Simulation summary

Calculations on osmium at the silicon position in β-Si3N4 (total magnetic moment 1 μB for q = -1 and 0 μB for q = -2, metastable configuration at q = -1) with DD-r2SCAN (remark: one charge is never the lowest (negative U); the spin is unsure; such values missed their lab check) yield a reorganization energy in charge state -1, from the optimized geometry of charge state -2 of 0.81 eV, a Huang–Rhys factor on the q = -1 potential energy surface, starting from the q = -2 structure of 22, an effective vibrational energy ħΩ of the charge -1 state along the -1/-2 configuration coordinate of 30 meV, a reorganization energy in charge state -2, from the optimized geometry of charge state -1 of 0.86 eV, a Huang–Rhys factor on the q = -2 potential energy surface, starting from the q = -1 structure of 23 and an effective vibrational energy ħΩ of the charge -2 state along the -1/-2 configuration coordinate of 31 meV.
With HISS, we obtain for a germanium vacancy in Ge (total magnetization (μB): 2 for q = -2, 1 for q = -3) (remark: the spin is unsure; such values missed their lab check) a reorganization energy in charge state -2, from the optimized geometry of charge state -3 of 0.09 eV, a Huang–Rhys factor on the q = -2 potential energy surface, starting from the q = -3 structure of 9.4, an effective vibrational energy ħΩ of the charge -2 state along the -2/-3 configuration coordinate of 9 meV, a reorganization energy in charge state -3, from the optimized geometry of charge state -2 of 0.11 eV, a Huang–Rhys factor on the q = -3 potential energy surface, starting from the q = -2 structure of 9.7 and an effective vibrational energy ħΩ of the charge -3 state along the -2/-3 configuration coordinate of 12 meV.
With HSE06, we obtain for phosphorus at the oxygen position in monoclinic HfO2 (space group P2_1/c, no. 14) (at the O site with 4 Hf neighbors (average distance 2.20 Å), spin moment 0 μB in the +5 charge state and 1 μB in the +4 charge state, with the +5 charge state in a metastable structure) (remark: it has rearranged away from the named sites; one charge is never the lowest (negative U); an unsure charge correction; such values missed their lab check) a reorganization energy in charge state +5, from the optimized geometry of charge state +4 of 2.09 eV and a reorganization energy in charge state +4, from the optimized geometry of charge state +5 of 2.40 eV.
Calculations on tellurium at the oxygen position in alpha-quartz SiO2 (space group P3_221, no. 154) (total magnetic moment 2 μB for q = +2 and 1 μB for q = +1, metastable configuration at q = +2) with r²SCAN (remark: from an extrapolated curve; such values missed their lab check) yield a reorganization energy in charge state +2, from the optimized geometry of charge state +1 of 2.00 eV.
Calculations on Mg on Si's site in diamond cubic Si (space group Fd-3m) (net spin 3 μB at charge +1 and 2 μB at charge 0) with HSE06 (remark: the spin is unsure; such values missed their lab check) yield a reorganization energy in charge state +1, from the optimized geometry of charge state 0 of 0.13 eV, a Huang–Rhys factor on the q = +1 potential energy surface, starting from the q = 0 structure of 5.3, an effective vibrational energy ħΩ of the charge +1 state along the +1/0 configuration coordinate of 25 meV, a reorganization energy in charge state 0, from the optimized geometry of charge state +1 of 0.14 eV, a Huang–Rhys factor on the q = 0 potential energy surface, starting from the q = +1 structure of 5.2 and an effective vibrational energy ħΩ of the charge 0 state along the +1/0 configuration coordinate of 27 meV.
With HISS, we obtain for Li on Zr's site in monoclinic ZrO2 (space group P21/c) (net spin 1 μB at charge -2 and 0 μB at charge -3) (remark: one charge is never the lowest (negative U); such values missed their lab check) a reorganization energy in charge state -2, from the optimized geometry of charge state -3 of 1.60 eV, a Huang–Rhys factor on the q = -2 potential energy surface, starting from the q = -3 structure of 35, an effective vibrational energy ħΩ of the charge -2 state along the -2/-3 configuration coordinate of 42 meV, a reorganization energy in charge state -3, from the optimized geometry of charge state -2 of 1.68 eV, a Huang–Rhys factor on the q = -3 potential energy surface, starting from the q = -2 structure of 33 and an effective vibrational energy ħΩ of the charge -3 state along the -2/-3 configuration coordinate of 47 meV.
With r²SCAN, we obtain for molybdenum at the indium position in cubic In2O3 (6-coordinate In site, mean In–O bond length 2.19 Å, spin-only moments 0 μB (charge +3) and 1 μB (charge +2)) (remark: such values missed their lab check) a reorganization energy in charge state +3, from the optimized geometry of charge state +2 of 0.74 eV, a Huang–Rhys factor on the q = +3 potential energy surface, starting from the q = +2 structure of 15, an effective vibrational energy ħΩ of the charge +3 state along the +3/+2 configuration coordinate of 42 meV and an effective vibrational energy ħΩ of the charge +2 state along the +3/+2 configuration coordinate of 42 meV.
Calculations on an interstitial oxygen atom in 4H-SiC (space group P6_3mc, no. 186) (total magnetic moment 1 μB for q = -1 and 0 μB for q = -2, metastable configuration at q = -1) with r²SCAN (remark: one charge is never the lowest (negative U); from an extrapolated curve; such values missed their lab check) yield a reorganization energy in charge state -1, from the optimized geometry of charge state -2 of 0.44 eV and a Huang–Rhys factor on the q = -1 potential energy surface, starting from the q = -2 structure of 8.4.
With HISS, we obtain for the complex formed by an oxygen vacancy and a zinc vacancy in InGaZnO4 (space group P2/m, no. 10) (cation-ordered structure, O site coordinated by 2 Ga + 2 Zn, average distance 1.99 Å, total magnetic moment 0 μB for q = +2 and 1 μB for q = +1, metastable configuration for q = +1) (remark: one charge is never the lowest (negative U); such values missed their lab check) a reorganization energy in charge state +2, from the optimized geometry of charge state +1 of 1.62 eV, a Huang–Rhys factor on the q = +2 potential energy surface, starting from the q = +1 structure of 60, an effective vibrational energy ħΩ of the charge +2 state along the +2/+1 configuration coordinate of 24 meV, an effective vibrational energy ħΩ of the charge +1 state along the +2/+1 configuration coordinate of 23 meV and a spectral width of the emission at T = 0 K (h⁺ capture, initial q = +1) of 0.54 eV.
Calculations on a hafnium vacancy in hafnon (HfSiO4) (total magnetization (μB): 0 for q = 0, 1 for q = -1) with DD-r2SCAN (remark: a lower electronic state was found; one charge is never the lowest (negative U); such values missed their lab check) yield a reorganization energy in charge state 0, from the optimized geometry of charge state -1 of 3.24 eV and a reorganization energy in charge state -1, from the optimized geometry of charge state 0 of 5.14 eV.
Calculations on iron at the silicon position in zinc-blende Si0.5Ge0.5 (space group F-43m, no. 216) (chemically ordered alloy, total spin moment of 4 μ_B in the 0 charge state and 5 μ_B in the -1 charge state) with HISS (remark: the spin is unsure; such values missed their lab check) yield a reorganization energy in charge state 0, from the optimized geometry of charge state -1 of 0.05 eV, a Huang–Rhys factor on the q = 0 potential energy surface, starting from the q = -1 structure of 3.3, an effective vibrational energy ħΩ of the charge 0 state along the 0/-1 configuration coordinate of 16 meV, a reorganization energy in charge state -1, from the optimized geometry of charge state 0 of 0.06 eV, a Huang–Rhys factor on the q = -1 potential energy surface, starting from the q = 0 structure of 3.5 and an effective vibrational energy ħΩ of the charge -1 state along the 0/-1 configuration coordinate of 17 meV.
With DD-r2SCAN, we obtain for the complex formed by arsenic at the nitrogen position and a gallium vacancy in GaN (total magnetization (μB): 0 for q = -1, 1 for q = -2) (remark: the same atoms are lower as another defect; a lower electronic state was found; one charge is never the lowest (negative U); such values missed their lab check) a reorganization energy in charge state -1, from the optimized geometry of charge state -2 of 0.56 eV, a Huang–Rhys factor on the q = -1 potential energy surface, starting from the q = -2 structure of 17, an effective vibrational energy ħΩ of the charge -1 state along the -1/-2 configuration coordinate of 27 meV, a reorganization energy in charge state -2, from the optimized geometry of charge state -1 of 0.65 eV, a Huang–Rhys factor on the q = -2 potential energy surface, starting from the q = -1 structure of 20 and an effective vibrational energy ħΩ of the charge -2 state along the -1/-2 configuration coordinate of 27 meV.
With DD-RSH-CAM, we obtain for silicon at the selenium position in 2H-MoSe2 (remark: unreliable, as a larger cell changes the relaxation energy greatly) a reorganisation energy λ for electron capture by a centre of charge 0 of 0.36 eV and an average phonon energy for electron capture in charge state 0 of 33 meV.
With HSE06, we obtain for a vacancy of O in beta-Ga2O3 (space group C2/m) (on the O site with 4 Ga neighbours at a mean 2.01 Å, net spin 0 μB at charge +2 and 1 μB at charge +1, in a metastable form at charge +1) (remark: one charge is never the lowest (negative U); from an extrapolated curve; such values missed their lab check) a reorganization energy in charge state +1, from the optimized geometry of charge state +2 of 0.88 eV and a Huang–Rhys factor on the q = +1 potential energy surface, starting from the q = +2 structure of 30.
With DD-r2SCAN, we obtain for an interstitial carbon atom in α-Al2O3 (space group R-3c, no. 167) (total magnetic moment 0 μB for q = +2 and 1 μB for q = +1, metastable configuration at q = +2) (remark: the same atoms are lower as another defect; one charge is never the lowest (negative U); such values missed their lab check) a reorganization energy in charge state +2, from the optimized geometry of charge state +1 of 2.00 eV, a Huang–Rhys factor on the q = +2 potential energy surface, starting from the q = +1 structure of 24, an effective vibrational energy ħΩ of the charge +2 state along the +2/+1 configuration coordinate of 79 meV and an effective vibrational energy ħΩ of the charge +1 state along the +2/+1 configuration coordinate of 59 meV.
Calculations on a zirconium vacancy in ordered Hf0.5Zr0.5O2 (space group Pc, no. 7) (total magnetization (μB): 1 for q = -1, 0 for q = -2) with HSE06 (remark: such values missed their lab check) yield a reorganization energy in charge state -1, from the optimized geometry of charge state -2 of 1.47 eV, a Huang–Rhys factor on the q = -1 potential energy surface, starting from the q = -2 structure of 36, an effective vibrational energy ħΩ of the charge -1 state along the -1/-2 configuration coordinate of 37 meV, a reorganization energy in charge state -2, from the optimized geometry of charge state -1 of 1.60 eV, a Huang–Rhys factor on the q = -2 potential energy surface, starting from the q = -1 structure of 37 and an effective vibrational energy ħΩ of the charge -2 state along the -1/-2 configuration coordinate of 39 meV.